| compound | case | functional | remark | Ga 2p3/2 BE (vs. E_vac of the adsorbate-free surface, one-point calibration to experiment) [eV] |
|---|---|---|---|---|
| amorphous InGaZnO4 bearing 6.9 OH groups per square nanometer | surface Ga atom (bonded to 3 O, and to C of the adsorbate; 1.1 Å below the adsorbate-free surface's top heavy atom) beside intact adsorbed CF2, coverage 0.86 per nm² | HSE06 ΔSCF on r2SCAN+rVV10 geometries | its lab check passed, but had no case like this; one small patch, and a learned potential made the glass; the surface is metastable, as it has a lower form; its calibration, in a metal, may not carry over; a bond of the surface opens | 1122.25 |